low-density amorphous InGaZnO4 (5.24 g/cm³), Zn atom (bonded to 4 O at 1.94 to 2.06 Å) (the lower in coupling of 2 such), non-defective cell, melt-quench realization 4
functional: DFT (r2SCAN)
remark: such values missed their lab check; a learned potential made the glass
zinc-67 quadrupolar coupling C_Q: 12.0 MHz
electric field gradient asymmetry parameter: 0.56

amorphous In-Zn oxide (In:Zn = 1:1), Zn atom (bonded to 3 O; to 4 O without the defect; 2.72 Å from the defect) at interstitial H (charge -1; as a hydroxyl; nearest metals In at 2.6 Å, In at 2.6 Å, Zn at 2.7 Å, In at 2.7 Å and Zn at 2.7 Å)
functional: HSE06 on r²SCAN geometries
remark: such values missed their lab check; a learned potential made the glass; the structure isn't a minimum in HSE06; it may ionize in a larger cell; metals trap two of the electrons, and in HSE06 such forms are almost never as stable as charge +1; includes a lasting rearrangement of the glass
zinc-67 quadrupolar coupling C_Q: 50.8 MHz

amorphous mixed oxide of indium, gallium and zinc in the atomic proportions 2:1:2, Zn atom (bonded to 4 O; 2.79 Å from the defect) at interstitial H (charge -1; as a hydroxyl; nearest metals In at 2.6 Å, In at 2.6 Å, Zn at 2.7 Å, Zn at 2.8 Å and Zn at 3.0 Å)
functional: DFT (r2SCAN)
remark: such values missed their lab check; a learned potential made the glass; it may ionize in a larger cell; metals trap two of the electrons, and in HSE06 such forms are almost never as stable as charge +1; includes a lasting rearrangement of the glass
zinc-67 quadrupolar coupling C_Q: 41.4 MHz
electric field gradient asymmetry parameter: 0.26

amorphous mixed oxide of indium, gallium and zinc in the atomic proportions 3:1:1, Zn atom (bonded to 5 O at 1.92 to 2.28 Å), non-defective cell, melt-quench realization 1
functional: LAK on r²SCAN geometries
remark: such values missed their lab check; a learned potential made the glass
zinc-67 quadrupolar coupling C_Q: -21.6 MHz

amorphous mixed oxide of indium, gallium and zinc in the atomic proportions 1:1:4, Zn atom (bonded to 3 O and 1 H; to 4 O without the defect; 1.75 Å from the defect) at an O vacancy holding one H (charge +1; as H on metal; the missing O was bonded to 1 Ga and 3 Zn; nearest metals Ga at 1.7 Å, Zn at 1.9 Å, Zn at 2.5 Å, Zn at 2.6 Å and Zn at 3.2 Å)
functional: HSE06 on r²SCAN geometries
remark: such values missed their lab check; a learned potential made the glass; includes a lasting rearrangement of the glass
zinc-67 quadrupolar coupling C_Q: -32.3 MHz

amorphous In-Zn oxide (In:Zn = 1:3), Zn atom (bonded to 4 O; 2.67 Å from the defect) at interstitial H (charge -1; as a hydroxyl; nearest metals Zn at 2.3 Å, Zn at 2.3 Å, Zn at 2.4 Å, Zn at 2.5 Å and Zn at 2.7 Å)
functional: LAK on r²SCAN geometries
remark: such values missed their lab check; a learned potential made the glass; it may ionize in a larger cell; metals trap two of the electrons, and in HSE06 such forms are almost never as stable as charge +1; includes a lasting rearrangement of the glass
zinc-67 quadrupolar coupling C_Q: 21.8 MHz

amorphous mixed oxide of indium, gallium and zinc in the atomic proportions 5:1:6, Zn atom (bonded to 4 O at 1.95 to 1.99 Å), non-defective cell, melt-quench realization 4
functional: r²SCAN with semicore states
remark: such values missed their lab check; a learned potential made the glass; the sign means little, as η is near 1
zinc-67 quadrupolar coupling C_Q: 13.6 MHz

amorphous Ga-Zn oxide (Ga:Zn = 1:1), Zn atom (bonded to 4 O; 3.55 Å from the defect) at an O vacancy holding one H (charge +1; as H on metal; the missing O was bonded to 2 Ga and 2 Zn; nearest metals Ga at 1.8 Å, Zn at 2.0 Å, Ga at 2.5 Å, Zn at 2.7 Å and Zn at 2.9 Å)
functional: HSE06 on r²SCAN geometries
remark: such values missed their lab check; a learned potential made the glass
zinc-67 quadrupolar coupling C_Q: -19.2 MHz

amorphous In-Ga-Zn oxide (In:Ga:Zn = 2:1:1), Zn atom (bonded to 4 O; 3.53 Å from the defect) at an O vacancy holding one H (charge +1; as H on metal; the missing O was bonded to 1 In, 1 Ga and 2 Zn; nearest metals In at 1.9 Å, Zn at 2.0 Å, Zn at 2.1 Å, Ga at 2.2 Å and Ga at 3.6 Å)
functional: HSE06 on r²SCAN geometries
remark: such values missed their lab check; a learned potential made the glass
zinc-67 quadrupolar coupling C_Q: 24.7 MHz

amorphous In-Ga-Zn oxide (In:Ga:Zn = 5:1:3), Zn atom (bonded to 4 O; 2.37 Å from the defect) at interstitial H (charge +1; as a hydroxyl; nearest metals Zn at 2.4 Å, In at 2.5 Å, In at 2.8 Å, In at 3.0 Å and In at 3.1 Å)
functional: LAK on r²SCAN geometries
remark: such values missed their lab check; a learned potential made the glass
zinc-67 quadrupolar coupling C_Q: 4.0 MHz

amorphous mixed oxide of indium, gallium and zinc in the atomic proportions 1:3:2, Zn atom (neighbours O at 1.94, 1.98 and 2.11 Å; H at 1.63 Å; nearest metal Ga at 3.00 Å; 1.63 Å from the defect) at an O vacancy holding one H (charge -1; as H on metal; the missing O was bonded to 1 In, 1 Ga and 2 Zn; nearest metals Ga at 1.5 Å, Zn at 1.9 Å, Zn at 2.6 Å, In at 2.7 Å and Ga at 3.6 Å)
functional: HSE06 on r²SCAN geometries
remark: such values missed their lab check; a learned potential made the glass; it may ionize in a larger cell; metals trap two of the electrons, and in HSE06 such forms are almost never as stable as charge +1
zinc-67 quadrupolar coupling C_Q: -22.5 MHz
electric field gradient asymmetry parameter: 0.29

amorphous In-Zn oxide (In:Zn = 2:1), Zn atom (bonded to 4 O; 1.99 Å from the defect) at an O vacancy (charge +2; the missing O was bonded to 1 In and 3 Zn; nearest metals Zn at 2.0 Å, Zn at 2.0 Å, Zn at 2.3 Å, In at 2.7 Å and In at 3.3 Å)
functional: DFT (r2SCAN)
remark: such values missed their lab check; a learned potential made the glass
zinc-67 quadrupolar coupling C_Q: -21.5 MHz
electric field gradient asymmetry parameter: 0.84

indium zinc oxide (amorphous, 1 In per 2 Zn), Zn atom (bonded to 4 O at 1.89 to 2.12 Å), non-defective cell, melt-quench realization 2
functional: r²SCAN with semicore states
remark: such values missed their lab check; a learned potential made the glass
zinc-67 quadrupolar coupling C_Q: -28.4 MHz

amorphous mixed oxide of indium, gallium and zinc in the atomic proportions 1:3:6, Zn atom (bonded to 4 O; 3.98 Å from the defect) at interstitial H (charge -1; as H on metal; nearest metals Ga at 1.6 Å, Zn at 1.9 Å, Ga at 2.5 Å, Zn at 3.2 Å and Zn at 3.5 Å)
functional: LAK on r²SCAN geometries
remark: such values missed their lab check; a learned potential made the glass; usually not the lowest form at this charge; the sign means little, as η is near 1
zinc-67 quadrupolar coupling C_Q: 14.0 MHz

amorphous In-Zn oxide (In:Zn = 1:5), Zn atom (bonded to 4 O; 3.56 Å from the defect) at an O vacancy (charge 0; the missing O was bonded to 4 Zn; nearest metals Zn at 1.4 Å, Zn at 1.7 Å, Zn at 2.1 Å, Zn at 2.5 Å and Zn at 3.6 Å)
functional: HSE06 on r²SCAN geometries
remark: such values missed their lab check; a learned potential made the glass
zinc-67 quadrupolar coupling C_Q: 21.7 MHz

indium zinc oxide (amorphous, 5 In per 1 Zn), Zn atom (bonded to 4 O; 2.80 Å from the defect) at interstitial H (charge -1; as H on metal; nearest metals In at 1.9 Å, In at 1.9 Å, Zn at 2.8 Å, Zn at 2.9 Å and In at 3.1 Å)
functional: HSE06 on r²SCAN geometries
remark: such values missed their lab check; a learned potential made the glass; usually not the lowest form at this charge; includes a lasting rearrangement of the glass
zinc-67 quadrupolar coupling C_Q: 18.4 MHz

amorphous mixed oxide of indium, gallium and zinc in the atomic proportions 4:2:3, Zn atom (bonded to 4 O at 1.89 to 2.12 Å), non-defective cell, melt-quench realization 3
functional: DFT (r2SCAN)
remark: such values missed their lab check; a learned potential made the glass
zinc-67 quadrupolar coupling C_Q: -26.8 MHz
electric field gradient asymmetry parameter: 0.78

amorphous In-Ga-Zn oxide (In:Ga:Zn = 1:1:2), Zn atom (bonded to 4 O at 1.95 to 2.05 Å) (the higher in coupling of 2 such), defect-free, quenched sample 1
functional: r²SCAN with semicore states
remark: such values missed their lab check; a learned potential made the glass
zinc-67 quadrupolar coupling C_Q: 16.2 MHz

amorphous mixed oxide of indium, gallium and zinc in the atomic proportions 2:2:1, Zn atom (bonded to 4 O at 1.92 to 2.17 Å), non-defective cell, melt-quench realization 4
functional: r²SCAN with semicore states
remark: such values missed their lab check; a learned potential made the glass
zinc-67 quadrupolar coupling C_Q: 24.9 MHz

amorphous In-Ga-Zn oxide (In:Ga:Zn = 3:1:2), Zn atom (bonded to 4 O; 3.30 Å from the defect) at an O vacancy holding two H (charge 0; as two H on metals; the missing O was bonded to 2 In and 1 Ga; nearest metals Ga at 1.8 Å, In at 2.1 Å, In at 2.4 Å, Ga at 3.4 Å and Zn at 3.5 Å)
functional: LAK on r²SCAN geometries
remark: such values missed their lab check; a learned potential made the glass
zinc-67 quadrupolar coupling C_Q: 13.2 MHz

amorphous In-Ga-Zn oxide (In:Ga:Zn = 1:2:1), Zn atom (bonded to 4 O; 3.43 Å from the defect) at an O vacancy (charge 0; the missing O was bonded to 1 In and 2 Ga; nearest metals Ga at 1.4 Å, In at 1.7 Å, Ga at 2.9 Å, Zn at 3.3 Å and Ga at 3.4 Å)
functional: DFT (r2SCAN)
remark: such values missed their lab check; a learned potential made the glass; the sign means little, as η is near 1
zinc-67 quadrupolar coupling C_Q: -21.4 MHz
electric field gradient asymmetry parameter: 0.91

gallium zinc oxide (amorphous, 1 Ga per 5 Zn), Zn atom (bonded to 4 O at 1.94 to 2.00 Å), non-defective cell, melt-quench realization 1
functional: r²SCAN with semicore states
remark: such values missed their lab check; a learned potential made the glass
zinc-67 quadrupolar coupling C_Q: -11.7 MHz

gallium zinc oxide (amorphous, 1 Ga per 2 Zn), Zn atom (bonded to 4 O; 3.15 Å from the defect) at an O vacancy (charge 0; the missing O was bonded to 1 Ga and 3 Zn; nearest metals Zn at 1.5 Å, Ga at 1.7 Å, Zn at 2.0 Å, Zn at 3.1 Å and Zn at 3.2 Å)
functional: HSE06 on r²SCAN geometries
remark: such values missed their lab check; a learned potential made the glass
zinc-67 quadrupolar coupling C_Q: -26.4 MHz